Formula  Space group  System  Method  Remark  Result  measured
BN  -  In migration by the interstitial mechanism, zinc-blende, charge +3  CCSD(T) embedded in RPA+  In r2SCAN a form with the displaced host atom further from the guest, or the host further rearranged, lies up to 0.3 eV below the lowest compact form; this method missed its lab check  migration barrier (in all three dimensions) 4.97 eV  -
ZnSe  -  Si_i diffusion, q=+2  RPA+ on HSE06's orbitals  this method missed its lab check  migration barrier (in all three dimensions) 0.60 eV  -
L12 Ni3Cu  -  Ni_i diffusion, path: the easiest  r2SCAN on a learned potential's paths  -  migration barrier 0.15 eV  -
4H-SiC  -  As_i diffusion, q=+1, unpaired electrons: 2  CCSD(T) embedded in RPA+  If the spin changes on the way, to 0 unpaired electrons, the barrier in HSE06 could be as low as 3.06 eV; The program warned of lost_moment; this method missed its lab check  migration barrier (within the (0 0 1) plane) 2.92 eV  -
ZnTe  -  vacancy-assisted diffusion of substitutional Al on Zn sites, q=-1  hybrid DFT (HSE06)  this method missed its lab check  migration barrier (in all three dimensions) 1.52 eV  -
Ag3PO4  P-43n  Ag vacancy (Vac_Ag) diffusion, ion charge: 1, path: the easiest  r2SCAN on a learned potential's paths  -  migration barrier 0.08 eV  -
orthorhombic Si2N2O  -  H_i diffusion, q=+1  RPA+ on r2SCAN's orbitals  this method missed its lab check  migration barrier (along [0 0 1]) 1.75 eV  -
zinc-blende BAs  -  Al_i diffusion, q=+1  CCSD(T) embedded in RPA+  In r2SCAN a form with the displaced host atom further from the guest, or the host further rearranged, lies up to 0.7 eV below the lowest compact form; The region's orbitals weren't clearly set apart from the rest in both structures, so the two regions may not be alike; this method missed its lab check  migration barrier (in all three dimensions) 0.86 eV  -
bixbyite Y2O3  Ia-3  vacancy-assisted diffusion of substitutional Zn on Y sites, q=-4  hybrid DFT (HSE06)  The guest and the vacancy have formal charges of one sign, so they may repel, and be kept together only by the definition  migration barrier (in all three dimensions) 2.50 eV  -
rhombohedral LaAlO3  R-3c  Fe_i diffusion, q=0  hybrid DFT (HSE06)  At the highest saddle the closed shell isn't the lowest electronic state; If the spin changes on the way, to 2 unpaired electrons, the barrier in r2SCAN could be as low as 1.96 eV; If the spin changes on the way, to 2 unpaired electrons, the barrier in HSE06 could be as low as 1.80 eV  migration barrier (in all three dimensions) 2.37 eV  -
polar orthorhombic HfO2  -  Ru_i diffusion, q=+2  RPA+ on HSE06's orbitals  this method missed its lab check  migration barrier (along [0 0 1]) 3.68 eV  -
ZnO  -  Mg_i diffusion, q=+2  RPA+ on HSE06's orbitals  this method missed its lab check  migration barrier (within the (0 0 1) plane) 1.01 eV  -
β-Ga2O3  -  vacancy-assisted diffusion of substitutional Zr on Ga sites, q=-2  hybrid DFT (HSE06)  r2SCAN's barrier changed by -0.36 eV from the smaller supercell to the larger, so it may not be converged in the cell's size; r2SCAN's value in the smaller cell, where this and the later corrections are taken, differs from the larger cell's by 0.36 eV; this method missed its lab check  migration barrier (along [0 1 0]) 2.28 eV  -
GaSb  -  Si_i diffusion, q=0  hybrid DFT (HSE06)  -  migration barrier (in all three dimensions) 0.47 eV  -
corundum Al2O3  -  Cu_i diffusion, q=+2, unpaired electrons: 1  RPA+ on HSE06's orbitals  this method missed its lab check  migration barrier (in all three dimensions) 2.23 eV  -
W  -  vacancy-assisted diffusion of substitutional Pt on W sites  DFT (r2SCAN)  -  migration barrier (in all three dimensions) 1.93 eV; top of the highest hop in which the guest moves 1.07 eV; activation energy of diffusion 4.76 eV; vacancy formation energy 3.67 eV; solute-vacancy binding energy (positive if they attract) 0.84 eV  W (β): activation energy of diffusion = 139 kcal/mol (for Pt, 1573 to 2016 K, chemical diffusion, 2 at% Pt, from higher temperatures)